Calculated properties

Within HSE, HgLaSi (I41md, No. 109) (remark: without LO-TO splitting) is found to have an ω_max(Γ) of 321 cm^-1.